Simulation summary

At the rev-vdW-DF2//r2SCAN+rVV10 level, the reaction O-H* + MoCl5 → O-MoCl4* + HCl at a full inhibitor layer of ethanol (bound by EtOH + OH* → C2H5O* + H2O; 3.4 per nm²), less one molecule per cell, on a-WO₃ surface (4.1 OH nm⁻²) representing the native oxide of tungsten (1.46 nm² cell) (remark: not checked against measurements; a lower path may exist; from a constrained structure, not a true saddle; one patch of a glass that a learned potential made; the products lie above the transition state) shows a transition-state energy (relative to the separated reactants) of 0.23 eV and a shift of the transition-state energy by the inhibitor (inhibited less uninhibited surface, each at its best site) of 0.33 eV. According to rev-vdW-DF2//r2SCAN+rVV10, tricarbonyl(trimethylenemethane)ruthenium adsorbed on a full inhibitor layer of (dimethylamino)trimethylsilane (bound by SiMe3(NMe2) + H* → SiC3H9* + C2H7N; 2.8 per nm²), less one molecule per cell, on wurtzite CoO(0001) with 5.7 bridging OH per nm² (a model of cobalt's native oxide) (1.40 nm² cell) (remark: not checked against measurements; this method nearly closes the oxide's gap) has a molecular adsorption energy (negative if bound) of -0.64 eV. At the transition-state theory on r2SCAN+rVV10 level, the reaction O-H* + MoO2Cl2 → O-MoO2Cl* + HCl at a full inhibitor layer of acetic acid (bound by AcOH + OH* → C2H3O2* + H2O; 4.1 per nm²), less one molecule per cell, on amorphous MoO₃, OH coverage 4.1 nm⁻² (native MoOx model) (1.46 nm² cell, gas at 10 Pa) (remark: not checked against measurements; a structure isn't fully relaxed; from a constrained structure, not a true saddle; one patch of a glass that a learned potential made; the reference layer relaxed to a lower form; with estimated vibrations) shows a Arrhenius activation energy of the reaction from the adsorbed state (400 °C) of 0.44 eV, a log10 of the prefactor of the reaction from the adsorbed state in s⁻¹ (400 °C) of 13.2, a log10 of the rate constant of the reaction from the adsorbed state in s⁻¹ (400 °C) of 10.0 and a log10 of the reaction probability per collision (400 °C) of -3.5. According to transition-state theory on r2SCAN+rVV10, the reaction MoO2Cl2 → MoO2Cl* + Cl* at a full inhibitor layer of bis(dimethylamino)dimethylsilane (bound by SiMe2(NMe2)2 → SiC4H12N* + C2H6N*; 1.3 per nm²) on bare cubic-phase TaN(100) with a distortion (1.54 nm² cell, gas at 10 Pa) (remark: not checked against measurements; from a constrained structure, not a true saddle; its electronic state is in doubt; the ideal slab's distortion is peculiar to this cell; with estimated vibrations) has a log10 of the reaction probability per collision (400 °C) of 0.0. At the ωB97M-V//r2SCAN+rVV10 level, the reaction N-H* + Hf(NEtMe)4 → N-Hf(NEtMe)3* + HNEtMe (Hf(NEtMe)4 = tetrakis(ethylmethylamido)hafnium) on Si(100)-(2×1) with one Si–NH₂ and one Si–H per dimer and all Si–NH₂ sites along the same edge of the row (1.18 nm² cell) (remark: r2SCAN+rVV10 missed its lab check on barriers; crowded by its periodic images) shows an activation barrier (from the adsorbed state) of 0.41 eV and a transition-state energy (relative to the separated reactants) of -0.71 eV. According to HSE06-D3(BJ)//r2SCAN+rVV10, the reaction N-H* + MoCl5 → N-MoCl4* + HCl at a full inhibitor layer of phenol (bound by phenol → C6H5O* + H*; 1.7 per nm²), less one molecule per cell, on amorphous Si3N4 with 4.3 NH2 and 4.3 NH per nm² (1.16 nm² cell) (remark: not checked against measurements; its edge-sharing tetrahedra may be unusually reactive; its electronic state is in doubt; one patch of a glass that a learned potential made; the slab has a lower form) has an activation barrier (from the adsorbed state) of 0.57 eV. At the transition-state theory on r2SCAN+rVV10 level, the reaction [C2H3O2]* + HfI4 → I* + [C2H3O2]HfI3* at a full inhibitor layer of acetic acid (bound by AcOH → C2H3O2* + ½ H2; 7.6 per nm²), less one molecule per cell, on clean Ru(0001) (1.57 nm² cell, gas at 10 Pa) (remark: not checked against measurements; a higher saddle may lie on the way; from a constrained structure, not a true saddle; the top may be a constrained point on the way into the layer; with estimated vibrations) shows a log10 of the prefactor of the reaction from the adsorbed state in s⁻¹ (250 °C) of 12.4. According to r2SCAN+rVV10, the reaction Ge-H* + MoCl5 → Ge-Cl* + MoHCl4 on Si0.5Ge0.5(100)-(2×1), with one H on each dimer atom (1.22 nm² cell) (remark: one random arrangement of the alloy) has a length of the new Ge-Cl bond in the product of 2.19 Å. At the optB88-vdW//r2SCAN+rVV10 level, the reaction Ru(tmm)(CO)3 → Ru(tmm)(CO)2* + CO (Ru(tmm)(CO)3 = tricarbonyl(trimethylenemethane)ruthenium) at a full inhibitor layer of aniline (bound by aniline → C6H6N* + H*; 2.7 per nm²), less one molecule per cell, on bare amorphous Al₂O₃ surface (1.11 nm² cell) (remark: not checked against measurements; an unconfirmed saddle; one patch of a glass that a learned potential made) shows a transition-state energy (relative to the separated reactants) of 0.82 eV, an activation barrier (from the adsorbed state) of 2.01 eV and a shift of the transition-state energy by the inhibitor (inhibited less uninhibited surface, each at its best site) of 0.95 eV. According to rev-vdW-DF2//r2SCAN+rVV10, the reaction [C4H9S]* + Co(CO)3(NO) → [C4H9S]Co(CO)2(NO)* + CO at a full inhibitor layer of butanethiol (bound by BuSH → C4H9S* + ½ H2; 5.6 per nm²) on pristine TiN(100) (1.78 nm² cell) (remark: not checked against measurements; other bonds change too; the reference layer relaxed to a lower form) has a reaction energy (from the separated reactants to the separated products) of 2.65 eV. At the r2SCAN+rVV10 level, the reaction HfCpCl3 → C5H4Cl3Hf* + H* (by C-H scission; HfCpCl3 = trichloro(cyclopentadienyl)hafnium) at a full inhibitor layer of aniline (bound by aniline → C6H6N* + ½ H2; 2.7 per nm²) on clean W(110) (1.48 nm² cell) shows a Bader charge of the reacting C atom at the transition state of -0.33 e and a Bader charge of the reacting H atom at the transition state of -0.19 e. At the transition-state theory on r2SCAN+rVV10 level, the reaction [C6H6N]* + AlCl3 → Cl* + [C6H6N]AlCl2 at a full inhibitor layer of aniline (bound by aniline → C6H6N* + ½ H2; 5.4 per nm²), less one molecule per cell, on clean Cu(111) (1.48 nm² cell, gas at 10 Pa) (remark: not checked against measurements; a lower path may exist; with estimated vibrations) shows a Arrhenius activation energy of the reaction from the adsorbed state (250 °C) of 1.09 eV, a log10 of the prefactor of the reaction from the adsorbed state in s⁻¹ (250 °C) of 13.1, a log10 of the rate constant of the reaction from the adsorbed state in s⁻¹ (250 °C) of 2.6 and a log10 of the reaction probability per collision (250 °C) of -5.0. At the transition-state theory on r2SCAN+rVV10 level, the reaction O-H* + HfCl4 → O-HfCl3* + HCl at a full inhibitor layer of dichlorodimethylsilane (bound by SiMe2Cl2 + H* → SiC2H6Cl* + HCl; 3.3 per nm²), less one molecule per cell, on amorphous HfO₂ with 6.7 OH/nm² (1.19 nm² cell, gas at 10 Pa) (remark: not checked against measurements; one patch of a glass that a learned potential made; with estimated vibrations) shows a log10 of the net rate per site in s⁻¹, ignoring competing reactions (150 °C) of -0.9, a log10 of the net rate per site in s⁻¹, ignoring competing reactions (250 °C) of -0.4 and a log10 of the net rate per site in s⁻¹, ignoring competing reactions (350 °C) of -0.4. At the RPBE//r2SCAN+rVV10 level, an inhibitor layer of butanethiol (bound by BuSH → C4H9S* + ½ H2) on clean Ir(111) (1.59 nm² cell) (remark: r2SCAN+rVV10 missed its lab check on layers' densities and losses) shows a saturation coverage (until sites run out or further molecules gain over 1.9 eV less than the first) of 5.0 molecules per nm². According to transition-state theory on optB88-vdW//r2SCAN+rVV10, the reaction Mo(MeCp)(CO)2(NO) → Mo(MeCp)(CO)(NO)* + CO (Mo(MeCp)(CO)2(NO) = dicarbonyl(methylcyclopentadienyl)(nitrosyl)molybdenum) at a full inhibitor layer of (dimethylamino)trimethylsilane (bound by SiMe3(NMe2) + H* → SiC3H9* + C2H7N; 2.8 per nm²) on amorphous SiO2 with 4.1 OH per nm² (1.45 nm² cell, gas at 10 Pa) (remark: not checked against measurements; one patch of a glass that a learned potential made; the slab has a lower form; with estimated vibrations) has a Arrhenius activation energy of the reaction from the adsorbed state (250 °C) of 2.36 eV, a log10 of the rate constant of the reaction from the adsorbed state in s⁻¹ (250 °C) of -10.8, a log10 of the reverse rate constant in s⁻¹ (250 °C) of 9.0 and a log10 of the reaction probability per collision (250 °C) of -22.3. At the transition-state theory on optB88-vdW//r2SCAN+rVV10 level, the reaction Mo(C6H6)* + H2 → Mo(H2)* + C6H6 (with the co-reactant's H-H bond parted) on AlN(0001), with NH2 on three in four of the top Al atoms and NH3 on the rest, carrying the product of Mo(C6H6)2 → Mo(C6H6)* + C6H6 (1.00 nm² cell, gas at 10 Pa) (remark: not checked against measurements; a lower path may exist; from a constrained structure, not a true saddle; its electronic state is in doubt; the polar slab has an unscreened field; the precursor's own reaction is doubtful; with estimated vibrations) shows a Arrhenius activation energy of the reaction from the adsorbed state (250 °C) of 1.49 eV, a log10 of the rate constant of the reaction from the adsorbed state in s⁻¹ (250 °C) of -4.4 and a log10 of the reaction probability per collision (250 °C) of -16.2. According to optB88-vdW//r2SCAN+rVV10, MoO2Cl2 adsorbed on Ge(100)-2×1:H, with a single H on every dimer atom (1.28 nm² cell) (remark: not checked against measurements) has a molecular adsorption energy (negative if bound) of -0.53 eV. At the transition-state theory on r2SCAN+rVV10 level, the reaction Ru(tmm)(CO)3 → Ru(tmm)(CO)2* + CO (Ru(tmm)(CO)3 = tricarbonyl(trimethylenemethane)ruthenium) at a full inhibitor layer of pyridine (bound by pyridine → pyridine*; 1.9 per nm²), less one molecule per cell, on Ru(0001) surface covered by disordered RuO₂ with 3.8 OH/nm² (Ru native-oxide model) (1.57 nm² cell, gas at 10 Pa) (remark: not checked against measurements; from a constrained structure, not a true saddle; one patch of a glass that a learned potential made; the products lie above the transition state; with estimated vibrations) shows a log10 of the net rate per site in s⁻¹, ignoring competing reactions (150 °C) of -2.2, a log10 of the net rate per site in s⁻¹, ignoring competing reactions (250 °C) of -0.4 and a log10 of the net rate per site in s⁻¹, ignoring competing reactions (350 °C) of -0.2. According to transition-state theory on optB88-vdW//r2SCAN+rVV10, MoO2Cl2 adsorbed on a full inhibitor layer of butanal (bound by butanal → C4H7O* + ½ H2; 5.4 per nm²), less one molecule per cell, on clean Pt(111) (1.67 nm² cell, gas at 10 Pa) (remark: not checked against measurements; it binds more strongly between the inhibitors; rates may be too high at low temperature; the reference layer relaxed to a lower form; with estimated vibrations) has a log10 of the equilibrium fractional coverage by the intact molecule, ignoring reactions (400 °C) of -9.8. At the optB88-vdW//r2SCAN+rVV10 level, MoF6 adsorbed on a full inhibitor layer of ethanol (bound by EtOH → C2H5O* + ½ H2; 5.9 per nm²), less one molecule per cell, on clean Mo(110) (1.54 nm² cell) (remark: not checked against measurements; the inhibitors move aside, over an unknown barrier; the reference layer relaxed to a lower form) shows a molecular adsorption energy (negative if bound) of -3.42 eV. According to optB88-vdW//r2SCAN+rVV10, the reaction CoCp(CO)2 → Co(C5H5)(CO)* + CO* (CoCp(CO)2 = dicarbonyl(cyclopentadienyl)cobalt) on clean Co(0001) (0.84 nm² cell) (remark: not checked against measurements) has a reaction energy (from the separated reactants to the adsorbed products) of -2.74 eV. According to HSE06-D3(BJ)//r2SCAN+rVV10, the reaction Mo(cht)(CO)2* + H2 → MoH(CO)2(cht·H)* (with further changes of bonds) on non-crystalline Ta₂O₅ (OH coverage 4.7 nm⁻²) carrying the Mo(cht)(CO)₂* fragment of Mo(cht)(CO)₃ → Mo(cht)(CO)₂* + CO (1.27 nm² cell) (remark: not checked against measurements; one patch of a glass that a learned potential made; other bonds change too; the slab has a lower form) has a reaction energy (from the separated reactants to the adsorbed products) of 0.21 eV.